Calculations on Ba2Au3Ga4Ge [P-4m2] with r2SCAN yield an occupation n_4p per Ga atom of 2.4, a DOS-weighted average of E − E_F over occupied Ga 4p states of -2.96 eV, an occupation n_4s per Ge atom of 1.5, a DOS-weighted average of E − E_F over occupied Ge 4s states of -8.08 eV, an occupation n_4p per Ge atom of 2.9 and a DOS-weighted average of E − E_F over occupied Ge 4p states of -3.15 eV. With r2SCAN, we obtain for stannite-type Cu2HgSnSe4 an occupation n_3d per Cu atom of 9.8, a DOS-weighted average of E − E_F over occupied Cu 3d states of -1.99 eV, an occupation n_5d per Hg atom of 10, a DOS-weighted average of E − E_F over occupied Hg 5d states of -7.29 eV, an occupation n_5s per Sn atom of 1.4 and a DOS-weighted average of E − E_F over occupied Sn 5s states of -8.52 eV. With r2SCAN, we obtain for Sr2CaPt9 [R-3m] an occupation n_5d per Pt atom of 9.1 and a DOS-weighted average of E − E_F over occupied Pt 5d states of -3.21 eV. With r2SCAN, we obtain for NaBa4F10 [C2/m] an occupation n_5p per Ba atom of 5.9, an occupied Ba 5p band center relative to the valence band maximum of -8.04 eV, an occupation n_2p per F atom of 5.8 and an occupied F 2p band center relative to the valence band maximum of -0.70 eV. With r2SCAN, we obtain for IrPdB [Fdd2] an occupation n_5d per Ir atom of 7.8, a DOS-weighted average of E − E_F over occupied Ir 5d states of -3.72 eV, an occupation n_4d per Pd atom of 9.2, a DOS-weighted average of E − E_F over occupied Pd 4d states of -2.86 eV, an occupation n_2p per B atom of 2.5 and a DOS-weighted average of E − E_F over occupied B 2p states of -4.99 eV. Calculations on Pd5PtAg4 [P4/mmm] with r2SCAN yield an occupation n_4d per Pd atom of 9.4, a DOS-weighted average of E − E_F over occupied Pd 4d states of -2.18 eV, an occupation n_5d per Pt atom of 9.0, a DOS-weighted average of E − E_F over occupied Pt 5d states of -3.05 eV, an occupation n_4d per Ag atom of 9.8 and a DOS-weighted average of E − E_F over occupied Ag 4d states of -4.32 eV. With r2SCAN, we obtain for Y5MgRh4 [P4/mmm] an occupation n_4d per Y atom of 2.1, a DOS-weighted average of E − E_F over occupied Y 4d states of -2.29 eV, an occupation n_4d per Rh atom of 8.4 and a DOS-weighted average of E − E_F over occupied Rh 4d states of -2.47 eV. Calculations on NiIr2 [Cm] with r2SCAN yield an occupation n_3d per Ni atom of 8.7, a DOS-weighted average of E − E_F over occupied Ni 3d states of -2.20 eV, an occupation n_5d per Ir atom of 7.9 and a DOS-weighted average of E − E_F over occupied Ir 5d states of -3.91 eV. With r2SCAN, we obtain for Sc2Ni4Pd2B [P4/mmm] an occupation n_2p per B atom of 2.9 and a DOS-weighted average of E − E_F over occupied B 2p states of -4.90 eV. Calculations on Cu2Zn(SO3)2·2H2O [P21/c] with r2SCAN yield an occupation n_3p per S atom of 2.0, an occupied S 3p band center relative to the valence band maximum of -7.34 eV, an occupation n_2p per O atom of 4.9 and an occupied O 2p band center relative to the valence band maximum of -5.08 eV. With r2SCAN, we obtain for La3Sn4Bi [I4/mcm] an occupation n_5d per La atom of 2.1, an occupation n_4f per La atom of 0.2, a DOS-weighted average of E − E_F over occupied La 4f states of -1.37 eV, an occupation n_5s per Sn atom of 1.4, a DOS-weighted average of E − E_F over occupied Sn 5s states of -7.48 eV and an occupation n_5p per Sn atom of 2.6. Calculations on Ca2Ag6Sn [C2/m] with r2SCAN yield an occupation n_4d per Ag atom of 9.9, a DOS-weighted average of E − E_F over occupied Ag 4d states of -5.02 eV, an occupation n_5s per Sn atom of 1.6, a DOS-weighted average of E − E_F over occupied Sn 5s states of -7.70 eV, an occupation n_5p per Sn atom of 3.8 and a DOS-weighted average of E − E_F over occupied Sn 5p states of -2.65 eV.